Simulation summary

SnSi2Ge3 (P6_3mc), neutral vacancy on the Ge sublattice (next to 4 Si), 36 atoms per supercell; PBEsol; calculated energy of the lowest unoccupied state relative to the highest occupied state: 0.000 eV
chromium pentafluoride (C2/c); HSE03; calculated energy of the lowest unoccupied state relative to the highest occupied state: 2.128 eV; highest spin magnetic moment among all atomic sites: 0.884 μB
Ga2Al2BAs5 (Cm), neutral Al antisite on the As site (site 4 of 5), 30 atoms per supercell; PBEsol; calculated energy of the lowest unoccupied state relative to the highest occupied state: 0.000 eV
K2Na3AuO4 (C2/m), Ca substituting for K, site fraction 1/6; r2SCAN0 (remark: doubtful: the k-mesh, or the interpolation on it, may be too coarse); calculated energy of the lowest unoccupied state relative to the highest occupied state: 0.631 eV
In3Ga4AlN8 (R3m), Ge substituting for In (site 2 of 3), site fraction 1/9; HSE06; calculated energy of the lowest unoccupied state relative to the highest occupied state: 0.000 eV
2H-tungsten diselenide (P6_3/mmc), Pt substituting for W, doped with 25% platinum; HSE06; calculated energy of the lowest unoccupied state relative to the highest occupied state: 0.000 eV
Sc6WSb2 (P31m), Y substituting for Sc (11-fold site), site fraction 1/18; rev-vdW-DF2; calculated energy of the lowest unoccupied state relative to the highest occupied state: 0.000 eV
CaAs2 (P21/m), Bi substituting for As (site 2 of 2), 1 in 16; PBEsol; calculated energy of the lowest unoccupied state relative to the highest occupied state: 0.000 eV
CdSb2 (I4122), neutral Sb-on-Cd antisite, 24-atom cell; r2SCAN+D3(BJ); calculated energy of the lowest unoccupied state relative to the highest occupied state: 0.000 eV
In4Ga2P3As3 (Pm); optB88-vdW; calculated energy of the lowest unoccupied state relative to the highest occupied state: 0.083 eV
ordered Sn0.25Si0.25Ge0.5 (P-4m2), neutral vacancy on the Sn sublattice, 32 atoms per supercell; HSE06; calculated energy of the lowest unoccupied state relative to the highest occupied state: 0.000 eV
chalcopyrite AGSe, Ti substituting for Ga, site fraction 1/8; HSE06; calculated energy of the lowest unoccupied state relative to the highest occupied state: 1.450 eV; net spin magnetization integrated over the cell: 1 μB; highest spin magnetic moment among all atomic sites: 0.876 μB
InGa4AlSb6 (P2), neutral vacancy on the Sb sublattice (next to 4 Ga), 24 atoms per supercell; HSE06; calculated energy of the lowest unoccupied state relative to the highest occupied state: 0.000 eV
4H-zinc sulphide, Sb substituting for Zn (site 2 of 2), doped with 25% antimony; PBEsol; calculated energy of the lowest unoccupied state relative to the highest occupied state: 0.000 eV
Mn2CoAl (F-43m), Au substituting for Al, 1 in 8; HSE06 (remark: doubtful: the moment doesn't fit the electron count, so bands are partly filled on this k-mesh); calculated energy of the lowest unoccupied state relative to the highest occupied state: 0.000 eV; net spin magnetization integrated over the cell: 65.25 μB; highest spin magnetic moment among all atomic sites: 3.772 μB
Sr2CuZn2Sb3 (P6_3/mmc), neutral Zn interstitial, 48 atoms per supercell; r2SCANh; calculated energy of the lowest unoccupied state relative to the highest occupied state: 0.025 eV